Simulation summary

1. CuInHfTe₂Se in #63: r2SCAN+rVV10 dNN(Cu–Se) 2.43 Å, dNN(Cu–Te) 2.57 Å, dNN(Hf–Se) 2.72 Å, dNN(In–Se) 3.20 Å
2. TiVB4 in Immm: r²SCAN shortest B–B bond length 1.73 Å, dNN(Ti–B) 2.33 Å, dNN(V–B) 2.33 Å
3. Y₅Sc₃As₈ in #166: r²SCAN dNN(Sc–As) 2.79 Å, dNN(Y–As) 2.85 Å
4. SrPtAuAl₂ in #129: r²SCAN dNN(Pt–Al) 2.50 Å, dNN(Au–Al) 2.62 Å, dNN(Sr–Al) 3.39 Å
5. Au₄InSn₁₂ in #204: r²SCAN dNN(Au–Sn) 2.75 Å, dNN(In–Sn) 3.66 Å
6. ye'elimite (Ca₄Al₆O₁₂(SO₄)) in #217: r²SCAN dNN(S–O) 1.48 Å, dNN(Al–O) 1.75 Å, dNN(Ca–O) 2.26 Å
7. BaCo₂Ge₂ in #70: r²SCAN dNN(Co–Ge) 2.34 Å, dNN(Ba–Ge) 3.39 Å
8. Mn₂Pd₈Sn in #12: r²SCAN dNN(Mn–Pd) 2.67 Å, dNN(Pd–Sn) 2.72 Å
9. CsSeO2Cl in P21/m: r²SCAN dNN(Se–O) 1.64 Å, dNN(Se–Cl) 2.53 Å, dNN(Cs–O) 3.20 Å
10. C15 Laves phase GdRu2 in Fd-3m: r²SCAN shortest Ru–Ru bond length 2.68 Å, dNN(Gd–Ru) 3.14 Å
11. C₁₁H₁₂F₂N₄O₃ in #4: r2SCAN+rVV10 dNN(C–O) 1.40 Å
12. ScMgRu₄Ga₂ in #123: r²SCAN dNN(Mg–Ru) 2.63 Å, dNN(Ru–Ga) 2.63 Å, dNN(Sc–Ru) 2.69 Å
13. IrV₃O₉ in #15: r2SCAN+U dNN(V–O) 1.67 Å, dNN(Ir–O) 1.98 Å
14. Ta₂Ru₃Ga in #123: r²SCAN dNN(Ru–Ga) 2.67 Å, dNN(Ta–Ru) 2.68 Å
15. NaPdF₃ in #11: r²SCAN dNN(Pd–F) 1.97 Å, dNN(Na–F) 2.32 Å
16. Na₃Eu(PO₄)₂ in #12: r²SCAN dNN(P–O) 1.53 Å, dNN(Na–O) 2.25 Å, dNN(Eu–O) 2.37 Å
17. Ag₃RuF₈ in #21: r²SCAN dNN(Ru–F) 1.90 Å, dNN(Ag–F) 2.11 Å
18. YAg₂Zn₂ in #12: r²SCAN shortest Zn–Zn bond length 2.45 Å, dNN(Ag–Zn) 2.64 Å, dNN(Y–Zn) 3.02 Å
19. SmPtGa in #62: r²SCAN dNN(Pt–Ga) 2.61 Å, dNN(Sm–Pt) 2.94 Å
20. W₃Rh₃Pt₂ in #47: r²SCAN dNN(Rh–Pt) 2.71 Å, shortest W–W bond length 2.71 Å, dNN(W–Rh) 2.72 Å
21. CaMgNi₂Ge₂ in #164: r²SCAN dNN(Ni–Ge) 2.43 Å, dNN(Mg–Ni) 2.60 Å, dNN(Ca–Ge) 3.11 Å
22. InSnTe₂ in #166: r2SCAN+rVV10 dNN(In–Te) 3.12 Å, dNN(Sn–Te) 3.14 Å
23. SrPdCu₄ in #187: r²SCAN shortest Cu–Cu bond length 2.52 Å, dNN(Pd–Cu) 2.57 Å, dNN(Sr–Cu) 3.02 Å
24. NaAuIn₂ in #63: r²SCAN dNN(Au–In) 2.82 Å, dNN(Na–Au) 2.98 Å
25. U₆O₁₁ in #8: r2SCAN+U dNN(U–O) 2.23 Å
26. LiPbAcTe₃ in #11: r2SCAN+rVV10 dNN(Li–Te) 2.78 Å, dNN(Pb–Te) 3.16 Å, dNN(Ac–Te) 3.36 Å
27. Ca₂GaSn₂ in #12: r²SCAN dNN(Ga–Sn) 2.79 Å, dNN(Ca–Sn) 3.18 Å, dNN(Ca–Ga) 3.22 Å
28. IrS₂Br in #166: r²SCAN dNN(Ir–S) 2.38 Å, dNN(S–Br) 2.47 Å
29. CeReB4 in Pbam: r²SCAN shortest B–B bond length 1.71 Å, dNN(Re–B) 2.32 Å, dNN(Ce–B) 2.71 Å
30. CaPtZn3 in Cmcm: r²SCAN dNN(Pt–Zn) 2.47 Å, dNN(Ca–Zn) 3.13 Å
31. MgPd₇As₂Te₂ in #139: r²SCAN dNN(Pd–As) 2.44 Å, dNN(Pd–Te) 2.70 Å, dNN(Mg–Pd) 2.79 Å
32. La₃YNi₂ in #12: r²SCAN shortest Ni–Ni bond length 2.60 Å, dNN(La–Ni) 2.76 Å, dNN(Y–Ni) 2.81 Å